DFT results

Formula  Symmetry  Case  Method  Remark  Result
TaPd2  #71  (010) surface plane, slab thickness = 3.8 Å  r²SCAN+SOC  -  density of states within about 0.2 eV of the Fermi level 0.977 states/eV per atom
kesterite-type Cu2ZnGeTe4  -  -  r²SCANh  doubtful  calculated widest gap near the Fermi level 0.599 eV
YScIrNi  #216  -  MACE-MPA-0 (machine-learned potential)  -  shear modulus (Hill average) 38.80 GPa; Young's modulus (Hill average) 104.7 GPa; elastic constant C11 172.2 GPa; elastic constant C12 86.94 GPa; elastic constant C44 36.44 GPa; Poisson's ratio (Hill average) 0.349
LaHI2  #63  -  HSE06+D3  -  calculated band gap 4.09 eV